First-principles data

crystal	space group	system	functional	remark	ionization energy [eV]
tetragonal CsAgBr₂	P4/nmm	(100) surface plane, 10.4 Å thick film	r2SCAN+rVV10	-	5.65
Bi2In3SbTe9	Cm	sheet, 2 layers	DFT (LDA)	doubtful	5.29
perite (PbBiO₂Cl)	-	(110) surface plane, 10.2 Å thick film	DFT-HSE06	-	5.94
monoclinic ordered In₀.₅Ga₁.₅NSb	Cm	(010) surface plane, 9.5 Å thick film	DFT-PBEsol	-	4.70